Simulation summary

Task: estimate the LDA (VWN) result for MnNiCo2Pd12 (space group I4/mmm).
Answer: density of states N(E) averaged over approximately EF ± 0.4 eV 1.319 states/eV per atom, spin polarization near the Fermi level -38.79 % and largest local magnetic moment (spin contribution) 3.744 μ_B

Task: estimate the PBE result for a neutral Sb-on-As antisite (next to 3 Al and 1 In) in In4AlAs2Sb3 (space group Cm) (30-atom cell, from the pure elements) (remark: doubtful: it includes the strain energy of another functional's geometry).
Answer: formation energy 0.3 eV

Task: estimate the PBEsol result for ZrNF (space group F-43m).
Answer: length of lattice vector a 5.150 Å, crystal density 6.042 g cm⁻³, mean nearest-neighbour distance 2.230 Å and minimum nearest-neighbour distance 2.230 Å

Q: What does PBE give for neutral v_Lu in LuScSbBi (space group R3m) (simulation box of 28 atoms)?
A: The density of states N(E) averaged over approximately EF ± 0.4 eV is 0.315 states/eV per atom.

Q: What does PBE give for a (11-20) slab of WRuN₂ (space group P3m1) (film thickness 8.5 Å)?
A: The calculated energy band gap is 0.0 eV.

Q: What does PBEsol give for Ga_Sn in ordered Sn₀.₁₂₅Ge₀.₈₇₅ (space group Cm) (on 1 of 4 sublattice sites)?
A: The substitutional energy is -0.2 eV.

Q: What does BLYP give for ZrFeBiPbO₆ (space group Imm2) (remark: doubtful: it relaxed to a cell whose proportions differ from the given one's by over 8%)?
A: The volume per atom is 16 Å^3/atom.

Q: What does MACE-MPA-0 (machine-learned potential) give for a (001) slab of cubic ZrN (film thickness 13.8 Å)?
A: The specific surface energy is 1.4 J/m^2.